First-principles data

InGaZnO4 in the amorphous state, O atom (neighbours Ga at 1.82 Å (which has 4 O), Ga at 1.84 Å (5 O), Zn at 2.10 Å (4 O)), quenched structure 2, no defects, broadening of 1 eV, energy axis shifted so the ZnO peak matches experiment by LAK with a full core hole on r²SCAN geometries (remark: such values missed their lab check; a learned potential made the glass) => O K-edge XANES onset energy at σ = 0.25 Mb 532.45 eV, centroid energy of the O K-edge absorption spectrum between 528 and 548 eV 538.42 eV, energy of the 1st of 3 peaks in the oxygen K-edge X-ray absorption spectrum 534.6 eV, hν at the 2nd of 3 O K-edge absorption maxima 538.1 eV, O K-edge XANES peak position (peak 3 of 3) 542.0 eV